Relaxed structures from a DFT study of Zn on Hf's site near the interface of amorphous HfO2 on amorphous InGaZn4O7

They can include metastable forms and reference structures, such as a clean host or a free molecule. Learned potentials proposed many of the starting structures, and made any amorphous part.

A periodic cell (Ga11Hf39In11O157Zn45, charge +2), relaxed in r2SCAN:
263
Lattice="11 0 0 0 11 0 0 0 26.5684" pbc="T T T"
O 4.367 8.563 0.14
O 10.936 7.086 0.526
O 2.925 6.431 0.658
In 1.494 2.456 0.819
O 9.716 9.469 0.826
O 6.753 8.938 0.926
Zn 0.174 10.741 1.033
Zn 7.333 7.081 1.113
O 6.169 5.522 1.311
Zn 5.894 1.761 1.431
O 1.271 4.414 1.46
Zn 2.852 8.328 1.468
O 1.847 9.916 1.546
O 5.157 10.948 1.523
In 7.989 10.481 1.563
O 10.868 1.534 1.992
Zn 4.422 5.986 1.971
Zn 3.319 0.017 2.174
Zn 10.172 7.903 2.161
O 7.806 1.414 2.275
O 2.632 1.827 2.462
Zn 5.537 9.111 2.534
O 5.402 3.215 2.575
Ga 9.309 2.332 2.739
O 8.906 4.097 2.654
Zn 6.933 4.334 2.682
O 8.43 7.232 2.771
O 4.236 7.766 2.879
Zn 1.465 5.131 3.205
O 3.442 5.386 3.605
O 0.121 6.482 3.631
O 7.056 9.937 3.575
Zn 0.985 1.808 3.697
In 3.736 3.185 3.731
O 10.258 9.145 3.892
O 4.008 10.547 4.017
In 9.058 5.679 4.101
Zn 5.804 0.221 4.378
O 1.719 3.488 4.439
Zn 8.214 8.649 4.424
O 9.963 1.853 4.486
O 7.105 4.854 4.609
Ga 3.615 7.012 4.604
O 2.191 8.324 4.579
Zn 10.142 10.914 4.688
Ga 0.403 7.929 4.753
O 5.038 2.037 5.025
O 1.271 0.271 5.092
Ga 2.74 10.004 5.16
Zn 6.371 3.342 5.454
O 8.281 7.171 5.663
O 5.05 7.355 5.712
O 10.065 4.937 5.848
Zn 1.062 4.657 5.912
Zn 9.571 3.045 6.072
Zn 6.536 6.123 6.063
O 8.917 10.384 6.099
O 2.39 6.07 6.26
O 6.026 10.831 6.39
Ga 1.178 1.325 6.638
O 0.09 7.912 6.566
O 7.78 2.405 6.729
Zn 5.39 8.967 6.712
Zn 4.68 1.284 6.757
Ga 7.712 0.489 6.925
O 0.453 2.967 6.937
O 5.368 4.49 6.872
O 3.307 9.472 6.877
In 9.482 6.538 7.307
Zn 10.204 9.545 7.347
O 2.858 1.124 7.394
Zn 3.728 5.289 7.466
Zn 2.004 7.645 7.525
O 0.115 0.275 7.733
O 7.654 5.495 7.971
O 6.373 8.333 8.335
In 6.617 3.625 8.387
Ga 2.673 10.442 8.44
O 5.246 2.009 8.499
O 7.741 0.258 8.747
Zn 0.64 3.854 8.721
O 10.675 5.532 8.741
O 3.503 6.88 8.849
O 9.415 8.382 8.761
O 1.487 9.058 8.834
O 2.6 4.148 8.871
Zn 3.321 2.36 9.159
Zn 4.644 8.349 9.397
Zn 5.811 0.499 9.537
Ga 0.249 0.908 9.463
In 6.739 6.441 9.573
O 4.233 10.252 9.555
O 2.059 0.755 9.819
In 7.732 9.325 9.799
O 10.733 2.581 9.901
O 5.344 4.897 10.034
In 10.953 8.917 10.276
Zn 8.295 1.35 10.448
O 7.368 3.101 10.416
In 3.277 5.481 10.438
O 10.134 10.867 10.446
Ga 10.279 5.868 10.473
O 6.057 7.978 10.831
O 8.424 6.098 10.882
O 3.996 2.184 11.024
O 0.521 7.086 11.078
O 6.929 10.981 11.085
Zn 5.545 3.355 11.31
In 3.378 0.033 11.442
O 8.946 8.861 11.545
Zn 8.398 4.243 11.649
O 10.395 4.529 11.773
Zn 10.775 2.605 11.864
O 1.642 9.778 11.859
O 2.248 4.599 12.109
O 3.699 6.87 12.126
Zn 2.034 7.918 12.155
Zn 9.388 10.608 12.288
O 9.085 1.59 12.356
Zn 2.669 2.676 12.445
Zn 8.306 7.336 12.519
Ga 5.173 7.941 12.508
O 4.744 9.75 12.518
Zn 6.403 10.835 12.923
Zn 0.483 5.512 13.112
O 0.96 1.74 13.18
O 5.102 4.062 13.161
O 3.764 1.03 13.373
O 6.542 7.07 13.424
Zn 1.031 10.746 13.49
O 8.143 4.115 13.591
Zn 3.401 5.255 13.595
O 6.551 1.659 13.777
O 1.296 7.218 13.796
Ga 8.301 2.285 13.934
O 9.53 6.615 13.887
Zn 6.468 5.143 13.995
O 10.197 10.055 14.005
O 7.148 9.674 14.349
Zn 10.571 8.145 14.434
Zn 4.091 10.242 14.363
Hf 4.809 2.444 14.537
O 2.858 3.209 14.478
O 10.913 4.22 14.653
O 4.52 8.263 14.739
O 2.201 9.909 14.803
Hf 1.066 2.668 15.124
O 9.429 1.568 15.25
Hf 9.237 5.207 15.343
O 3.089 5.933 15.4
Hf 2.459 7.876 15.432
Hf 8.685 10.424 15.429
Hf 6.452 7.912 15.516
O 7.28 5.98 15.641
O 4.803 0.607 15.808
O 5.104 3.833 15.996
O 8.734 8.539 16.13
O 8.118 3.714 16.232
O 0.532 8.063 16.176
O 7.323 0.662 16.364
O 1.209 1.269 16.662
Zn 2.192 10.6 16.709
O 1.686 3.748 16.797
O 3.892 0.761 16.975
O 5.331 6.593 16.997
O 5.925 9.141 17.024
Hf 3.396 4.824 17.089
O 9.754 5.919 17.143
O 2.941 8.845 17.192
Hf 8.553 2.02 17.288
O 9.741 10.653 17.316
Hf 6.587 4.765 17.403
Hf 10.196 7.883 17.63
Hf 5.81 0.103 17.701
O 10.131 0.828 18.129
O 10.176 3.349 18.149
Hf 4.47 7.953 18.207
Hf 0.92 2.494 18.333
O 7.236 2.996 18.422
O 2.962 6.327 18.352
O 4.868 4.32 18.469
O 7.638 5.844 18.799
O 8.584 8.546 18.843
O 7.541 0.42 18.863
O 0.101 9.261 18.868
O 4.808 9.87 19.045
O 2.329 3.806 19.182
Hf 9.52 5.1 19.247
O 0.172 6.632 19.173
O 5.146 1.519 19.278
Hf 9.303 10.425 19.587
O 5.558 7.364 19.847
Hf 4.214 3.275 20.084
Hf 1.792 5.667 20.112
O 0.668 1.938 20.308
Hf 7.598 7.595 20.281
Hf 7.218 2.012 20.394
O 2.384 10.477 20.396
O 8.637 3.678 20.482
Hf 1.12 8.914 20.501
Hf 4.398 0 20.609
O 9.039 1.162 20.702
O 10.979 4.598 20.699
O 2.674 7.562 20.694
O 8.99 6.372 20.948
O 5.897 3.474 21.11
O 10.857 10.414 21.103
O 3.377 1.718 21.191
O 3.524 4.979 21.209
O 8.371 9.465 21.219
O 6.224 0.467 21.422
Hf 10.112 2.729 21.486
Hf 4.659 7.361 21.702
Hf 1.595 0.808 21.812
O 4.648 9.451 21.927
O 10.944 7.97 22.039
O 6.673 7.997 22.158
O 1.349 5.877 22.321
Hf 10.164 5.872 22.537
O 5.755 5.879 22.625
O 7.733 2.452 22.656
O 1.655 3.144 22.835
Hf 9.863 9.823 22.835
Hf 6.539 10.009 22.773
O 10.836 1.187 22.895
O 1.688 9.677 22.871
Hf 6.513 4.051 23.003
Hf 2.87 4.59 23.141
O 10.253 3.907 23.173
O 3.546 7.215 23.373
Hf 1.527 7.673 23.433
O 8.246 5.449 23.475
O 8.264 10.844 23.533
O 4.58 3.459 23.621
O 2.406 0.946 23.736
O 8.819 8.22 23.754
Hf 7.076 7.054 24.103
O 5.693 0.543 24.212
Hf 0.479 2.442 24.481
O 10.927 6.695 24.451
O 6.027 8.851 24.525
Hf 7.728 1.468 24.638
O 10.811 9.624 24.667
O 2.41 5.625 24.849
Hf 4.058 1.847 24.851
Zn 9.1 4.105 24.913
Hf 1.852 10.403 24.932
O 7.162 3.527 24.988
O 9.522 2.041 25.089
O 5.576 6.065 25.243
O 2.149 8.393 25.238
O 2.358 2.896 25.514
Hf 3.878 7.104 25.482
Hf 9.835 8.078 25.634
O 10.937 4.084 25.71
O 3.634 10.997 25.774
O 8.17 6.996 25.905
O 0.82 0.832 26.004
Hf 5.525 10.138 26.098
O 7.261 0.339 26.292
Zn 5.889 4.364 26.285
O 5.079 2.569 26.382
Hf 1.066 5.594 26.413

A periodic cell (Ga11Hf39In11O157Zn45, charge -2), relaxed in r2SCAN:
263
Lattice="11 0 0 0 11 0 0 0 26.5684" pbc="T T T"
O 4.365 8.63 0.16
O 10.941 7.116 0.538
O 2.93 6.495 0.675
In 1.435 2.504 0.838
O 6.768 8.964 0.888
O 9.709 9.494 0.856
Zn 0.159 10.766 1.048
Zn 7.332 7.099 1.089
O 6.165 5.538 1.325
Zn 5.896 1.783 1.387
Zn 2.83 8.365 1.448
O 1.263 4.474 1.464
In 7.979 10.511 1.55
O 5.149 10.973 1.52
O 1.829 9.949 1.599
O 10.846 1.562 2.037
Zn 4.413 6.027 1.953
Zn 3.317 0.061 2.162
Zn 10.155 7.922 2.151
O 7.795 1.427 2.316
O 2.608 1.862 2.477
Zn 5.529 9.14 2.46
O 5.407 3.207 2.587
O 8.891 4.111 2.69
Zn 6.912 4.356 2.7
Ga 9.29 2.346 2.786
O 8.419 7.243 2.774
O 4.243 7.803 2.885
Zn 1.47 5.166 3.207
O 3.451 5.416 3.611
O 7.043 9.942 3.561
Zn 0.983 1.833 3.723
In 3.736 3.205 3.732
O 0.113 6.496 3.651
O 10.252 9.163 3.902
O 3.981 10.597 4.022
In 9.04 5.704 4.122
Zn 5.793 0.224 4.369
O 1.717 3.523 4.447
Zn 8.2 8.671 4.431
O 9.957 1.868 4.527
O 7.084 4.872 4.631
Ga 3.639 7.049 4.595
O 2.192 8.341 4.596
Zn 10.136 10.926 4.722
Ga 0.397 7.948 4.76
O 5.029 2.057 5.038
O 1.258 0.285 5.109
Ga 2.739 10.026 5.174
Zn 6.366 3.354 5.491
O 8.274 7.191 5.668
O 5.054 7.371 5.725
Zn 1.049 4.688 5.928
O 10.046 4.954 5.861
Zn 9.565 3.063 6.115
Zn 6.531 6.132 6.113
O 8.904 10.379 6.114
O 2.379 6.083 6.293
O 6.023 10.835 6.372
O 0.075 7.921 6.566
Ga 1.17 1.345 6.658
O 7.776 2.412 6.739
Zn 4.68 1.282 6.765
Zn 5.376 8.974 6.768
Ga 7.699 0.49 6.948
O 0.466 3 6.941
O 5.35 4.496 6.89
O 3.328 9.494 6.879
In 9.465 6.568 7.336
O 2.851 1.124 7.39
Zn 10.223 9.565 7.385
Zn 3.718 5.305 7.508
Zn 2.001 7.654 7.551
O 0.047 0.344 7.725
O 7.623 5.529 7.969
In 6.582 3.65 8.438
O 6.359 8.337 8.365
O 5.244 2.004 8.491
Ga 2.691 10.455 8.461
Zn 0.665 3.863 8.748
O 10.66 5.517 8.729
O 7.706 0.26 8.758
O 9.405 8.392 8.763
O 1.423 9.123 8.755
O 2.622 4.155 8.894
O 3.502 6.906 8.869
Zn 3.334 2.367 9.212
Ga 0.248 0.914 9.477
Zn 4.662 8.348 9.506
Zn 5.779 0.552 9.639
In 6.758 6.456 9.631
O 4.223 10.249 9.577
O 2.062 0.772 9.82
In 7.726 9.34 9.839
O 10.751 2.592 9.905
O 5.364 4.888 10.028
In 10.967 8.94 10.31
O 7.39 3.106 10.413
O 10.086 10.887 10.416
Zn 8.319 1.353 10.473
In 3.3 5.511 10.486
Ga 10.328 5.87 10.483
O 8.469 6.083 10.87
O 6.099 7.995 10.889
O 4.09 2.111 11.016
O 0.603 7.084 10.977
O 6.953 10.996 11.112
Zn 5.587 3.357 11.395
O 8.991 8.846 11.544
In 3.353 10.99 11.516
Zn 8.442 4.237 11.673
O 10.452 4.518 11.757
O 1.56 9.773 11.762
Zn 10.821 2.595 11.887
O 2.318 4.558 12.1
O 3.726 6.937 12.076
Zn 2.049 7.95 12.186
Zn 9.389 10.611 12.314
O 9.117 1.597 12.362
Zn 2.786 2.653 12.489
Zn 8.331 7.32 12.535
O 4.765 9.782 12.516
Ga 5.172 7.977 12.656
Zn 6.384 10.863 12.965
O 1.03 1.732 13.143
O 5.121 4.06 13.164
Zn 0.485 5.451 13.174
O 3.815 1.017 13.39
O 6.599 7.023 13.416
Zn 1.038 10.77 13.543
O 8.188 4.107 13.579
Zn 3.437 5.156 13.654
O 1.323 7.129 13.75
O 6.579 1.698 13.762
O 9.609 6.545 13.811
Ga 8.332 2.298 13.973
Zn 6.493 5.073 14.032
O 10.229 10.034 13.982
Zn 10.612 8.115 14.338
O 7.165 9.686 14.313
O 2.942 3.19 14.473
O 2.315 9.722 14.461
Zn 4.161 10.321 14.573
Hf 4.84 2.304 14.692
O 10.944 4.223 14.717
O 4.631 8.27 14.67
O 9.492 1.559 15.228
Hf 1.126 2.633 15.153
Hf 9.323 5.279 15.427
O 3.137 5.952 15.393
Hf 2.507 7.945 15.365
Hf 6.592 7.879 15.498
Hf 8.72 10.42 15.451
O 7.32 5.909 15.631
O 8.659 8.292 15.86
O 4.725 0.725 15.993
O 5.172 3.868 15.983
O 0.594 8.119 16.064
O 8.241 3.744 16.221
O 7.426 0.737 16.354
O 1.088 1.131 16.401
O 1.884 3.594 16.821
O 5.414 6.611 16.977
O 6.07 9.167 16.987
Hf 3.455 4.839 17.067
O 3.025 8.913 17.097
O 9.835 6.131 17.166
O 9.512 10.18 17.206
Hf 8.809 2.079 17.31
Hf 6.65 4.724 17.393
Hf 10.167 8.175 17.448
Zn 1.915 10.561 17.493
Hf 5.893 0.161 17.601
O 10.276 3.617 18.036
Hf 4.534 7.979 18.129
O 3.037 6.361 18.336
O 10.287 1.2 18.448
Hf 1.101 2.282 18.387
O 7.316 2.967 18.362
O 4.903 4.3 18.461
O 2.589 1.034 18.606
O 0.467 9.49 18.566
O 7.612 0.43 18.836
O 7.687 5.847 18.763
O 4.802 9.922 18.889
O 8.879 8.55 19.041
O 5.222 1.548 19.2
Hf 9.603 5.141 19.163
O 2.322 3.881 19.258
O 0.336 6.91 19.332
Hf 9.422 10.62 19.404
O 5.612 7.442 19.814
Hf 4.166 3.214 20.021
Hf 1.853 5.696 20.115
Hf 7.218 2.018 20.324
Hf 7.658 7.646 20.302
Hf 1.037 8.764 20.33
O 8.671 3.661 20.409
Hf 4.32 0.013 20.453
O 0.713 2.033 20.509
O 2.399 10.276 20.573
O 10.971 4.719 20.72
O 2.713 7.59 20.706
O 8.99 1.109 20.821
O 8.964 6.377 20.984
O 10.858 10.329 20.999
O 5.872 3.445 21.085
O 3.602 5.045 21.188
O 6.163 0.492 21.349
O 3.397 1.681 21.256
O 8.291 9.524 21.285
Hf 10.078 2.704 21.476
Hf 4.658 7.383 21.645
Hf 1.604 0.721 21.792
O 4.692 9.454 21.814
O 10.931 7.991 22.061
O 6.678 7.97 22.163
O 1.401 5.938 22.332
Hf 10.221 5.863 22.466
Hf 6.556 10.032 22.65
O 7.753 2.474 22.664
O 5.716 5.885 22.672
Hf 9.824 9.867 22.765
O 10.85 1.145 22.908
O 1.76 3.306 22.988
Hf 6.519 4.058 22.954
O 1.664 9.734 22.997
Hf 2.995 4.719 23.135
O 10.29 3.895 23.157
O 3.561 7.285 23.371
Hf 1.53 7.736 23.424
O 8.261 5.458 23.463
O 4.624 3.484 23.647
O 8.239 10.853 23.565
O 2.318 1.023 23.785
O 8.814 8.239 23.762
Hf 7.084 7.067 24.08
O 5.682 0.591 24.222
Hf 0.531 2.471 24.445
O 10.968 6.711 24.475
O 5.997 8.873 24.499
Hf 7.731 1.503 24.611
O 10.755 9.668 24.683
Hf 4.026 1.884 24.835
Zn 9.118 4.121 24.866
O 2.49 5.66 24.89
O 7.156 3.564 24.974
Hf 1.799 10.434 24.964
O 9.525 2.083 25.069
O 5.579 6.124 25.286
O 2.122 8.418 25.275
Hf 3.896 7.182 25.47
O 2.366 2.898 25.601
Hf 9.844 8.092 25.596
O 10.961 4.109 25.717
O 3.626 0.018 25.755
O 8.178 7.007 25.904
Hf 5.529 10.186 26.029
O 0.786 0.862 26.058
Zn 5.88 4.394 26.25
O 7.233 0.413 26.317
O 5.059 2.608 26.38
Hf 1.076 5.639 26.38

A periodic cell (Ga11Hf39In11O157Zn45, charge -2), relaxed in r2SCAN:
263
Lattice="11 0 0 0 11 0 0 0 26.5684" pbc="T T T"
O 4.384 8.618 0.175
O 10.96 7.108 0.567
O 2.953 6.478 0.686
In 1.447 2.505 0.853
O 6.781 8.95 0.906
O 9.715 9.484 0.873
Zn 7.348 7.085 1.107
Zn 0.158 10.765 1.055
O 6.176 5.53 1.328
Zn 5.915 1.773 1.414
O 1.297 4.469 1.484
Zn 2.853 8.353 1.476
O 1.853 9.947 1.533
O 5.173 10.963 1.53
In 7.992 10.489 1.595
O 10.852 1.556 2.037
Zn 4.432 6.01 1.977
Zn 3.329 0.053 2.147
Zn 10.159 7.918 2.175
O 7.801 1.418 2.339
O 2.624 1.85 2.476
Zn 5.544 9.117 2.494
O 5.406 3.214 2.575
O 8.9 4.106 2.682
Zn 6.925 4.345 2.701
Ga 9.299 2.343 2.794
O 8.426 7.24 2.772
O 4.247 7.786 2.897
Zn 1.484 5.167 3.222
O 3.466 5.402 3.616
O 0.125 6.497 3.634
O 7.051 9.934 3.574
Zn 0.993 1.832 3.715
In 3.745 3.198 3.737
O 10.268 9.173 3.892
O 3.998 10.583 3.998
In 9.038 5.712 4.114
Zn 5.801 0.231 4.361
O 1.728 3.517 4.443
O 9.973 1.867 4.529
Zn 8.227 8.733 4.52
O 7.089 4.868 4.622
Ga 3.629 7.026 4.622
O 2.201 8.349 4.576
Ga 0.411 7.949 4.739
Zn 10.167 10.929 4.738
O 5.042 2.048 5.023
O 1.275 0.283 5.083
Ga 2.758 10.03 5.161
Zn 6.384 3.342 5.477
O 8.266 7.189 5.659
O 5.063 7.368 5.723
O 10.049 4.959 5.838
Zn 1.052 4.707 5.911
Zn 9.577 3.07 6.115
Zn 6.528 6.124 6.106
O 8.899 10.331 6.083
O 2.41 6.098 6.242
O 6.037 10.834 6.355
O 0.084 7.895 6.532
Ga 1.183 1.371 6.62
O 7.788 2.404 6.711
Zn 4.701 1.28 6.761
Zn 5.388 8.976 6.756
Ga 7.72 0.479 6.925
O 0.489 3.029 6.912
O 5.336 4.479 6.858
O 3.351 9.492 6.859
O 2.858 1.119 7.339
In 9.452 6.58 7.319
Zn 10.298 9.562 7.378
Zn 3.72 5.306 7.491
Zn 2.022 7.688 7.497
O 10.982 0.415 7.639
O 7.593 5.54 7.949
In 6.569 3.66 8.416
O 6.362 8.351 8.359
Ga 2.689 10.48 8.435
O 5.233 2.011 8.486
O 1.349 9.195 8.606
O 7.705 0.277 8.732
Zn 0.65 3.872 8.723
O 10.619 5.501 8.691
O 9.418 8.382 8.715
O 3.482 6.946 8.833
O 2.609 4.167 8.862
Zn 3.32 2.377 9.206
Ga 0.22 0.935 9.405
Zn 4.662 8.38 9.494
In 6.735 6.468 9.621
O 4.19 10.264 9.568
Zn 5.736 0.567 9.667
O 2.033 0.817 9.76
O 10.686 2.603 9.835
In 7.754 9.357 9.793
O 5.324 4.903 9.984
In 0.013 8.923 10.264
O 10.087 10.863 10.32
Zn 8.297 1.363 10.416
O 7.372 3.126 10.386
In 3.247 5.553 10.438
Ga 10.299 5.898 10.438
O 8.447 6.106 10.85
O 0.649 7.045 10.882
O 6.071 8.003 10.88
O 4.099 2.07 11.003
O 6.946 10.989 11.08
Zn 5.567 3.371 11.337
O 9.001 8.841 11.478
In 3.276 10.975 11.536
Zn 8.425 4.265 11.641
O 1.603 9.699 11.575
O 10.426 4.542 11.71
Zn 10.826 2.62 11.802
O 2.32 4.551 12.047
O 3.738 6.884 12.098
Zn 2.08 7.982 12.184
Zn 9.502 10.618 12.211
O 9.125 1.596 12.273
Zn 2.791 2.656 12.441
Zn 8.296 7.381 12.522
O 4.739 9.783 12.512
Ga 5.163 7.974 12.647
Zn 6.402 10.779 12.927
O 1.046 1.863 13.05
O 5.163 4.013 13.126
Zn 0.549 5.398 13.069
O 3.748 1.002 13.421
O 6.572 6.982 13.392
Zn 3.519 5.204 13.541
O 8.195 4.093 13.554
O 1.325 7.051 13.653
O 6.586 1.607 13.764
Ga 8.318 2.27 13.851
O 9.514 6.651 13.863
O 10.242 9.993 13.861
Zn 6.503 5.058 13.996
Zn 0.985 10.998 14.022
O 7.205 9.561 14.237
Zn 10.737 8.111 14.254
O 3.027 3.274 14.448
O 2.26 9.595 14.351
O 4.622 8.245 14.641
Zn 4.082 10.284 14.578
Hf 4.858 2.244 14.66
O 10.928 4.292 14.675
Hf 1.232 2.811 15.097
O 9.335 1.504 15.175
O 3.165 5.892 15.331
Hf 2.491 7.857 15.346
Hf 9.309 5.323 15.398
Hf 8.765 10.313 15.367
Hf 6.542 7.845 15.49
O 7.281 5.896 15.627
O 1.093 0.992 15.707
O 4.812 0.673 15.975
O 5.207 3.799 15.972
O 0.577 7.74 16.042
O 8.502 8.333 16.079
O 8.245 3.77 16.222
O 7.558 0.445 16.547
O 10.263 9.988 16.594
O 1.889 3.543 16.899
Hf 3.503 4.809 16.998
O 5.333 6.471 17.004
O 5.919 9.059 17.004
O 2.986 8.637 17.084
Hf 8.781 2.063 17.199
O 9.77 6.052 17.218
Zn 0.919 10.804 17.292
Hf 6.628 4.681 17.371
Hf 10.174 8.1 17.436
Hf 5.855 0.033 17.646
O 10.209 3.534 18.08
Hf 4.465 7.903 18.142
O 2.036 0.946 18.322
O 10.159 1.03 18.322
O 7.258 2.811 18.298
O 3.012 6.195 18.392
O 4.88 4.202 18.457
Hf 0.948 2.452 18.636
O 7.631 5.776 18.788
O 0.168 9.444 18.767
O 8.689 8.631 18.887
O 4.711 9.861 18.941
O 7.467 0.221 19.014
O 5.11 1.476 19.218
Hf 9.53 5.12 19.2
O 0.346 6.894 19.367
O 2.28 3.802 19.462
Hf 9.349 10.557 19.578
O 5.619 7.401 19.847
Hf 4.184 3.213 20.07
Hf 1.86 5.705 20.132
Hf 7.177 1.942 20.266
Hf 7.637 7.676 20.278
O 8.6 3.619 20.393
Hf 1.033 8.77 20.409
Hf 4.321 10.948 20.533
O 0.56 2.016 20.612
O 2.369 10.303 20.585
O 2.735 7.59 20.696
O 10.897 4.695 20.763
O 8.938 1.092 20.854
O 8.969 6.41 20.948
O 5.892 3.375 21.121
O 10.863 10.352 21.12
O 3.332 1.653 21.204
O 3.654 5.082 21.229
O 8.346 9.492 21.298
O 6.136 0.499 21.434
Hf 9.923 2.717 21.611
Hf 4.679 7.331 21.662
Hf 1.561 0.721 21.839
O 4.69 9.422 21.88
O 10.944 7.973 22.1
O 6.691 7.972 22.177
O 1.409 5.921 22.343
Hf 10.223 5.88 22.462
O 7.89 2.515 22.722
O 5.771 5.861 22.693
Hf 6.553 10.023 22.713
Hf 9.857 9.864 22.872
O 10.826 1.132 23.003
O 1.781 3.275 23.005
Hf 6.551 4.036 22.966
O 1.657 9.705 23.031
O 10.32 3.92 23.233
Hf 3.002 4.702 23.155
O 8.294 5.467 23.448
O 3.581 7.254 23.391
Hf 1.552 7.702 23.468
O 8.25 10.865 23.585
O 4.646 3.466 23.65
O 2.344 0.993 23.8
O 8.823 8.247 23.807
Hf 7.1 7.051 24.092
O 5.711 0.573 24.25
Hf 0.55 2.47 24.487
O 10.98 6.705 24.506
O 6.024 8.861 24.526
Hf 7.761 1.499 24.677
O 10.772 9.658 24.755
Hf 4.047 1.872 24.853
Zn 9.141 4.136 24.912
O 2.491 5.654 24.899
O 7.179 3.571 24.988
Hf 1.827 10.419 25.006
O 9.539 2.088 25.147
O 5.596 6.111 25.292
O 2.148 8.401 25.3
Hf 3.917 7.166 25.495
O 2.4 2.89 25.617
Hf 9.85 8.069 25.646
O 3.651 0.011 25.778
O 10.989 4.094 25.77
O 8.196 6.958 25.919
O 0.81 0.864 26.071
Hf 5.552 10.174 26.067
O 7.27 0.389 26.346
Zn 5.898 4.385 26.27
O 5.105 2.585 26.381
Hf 1.098 5.638 26.41
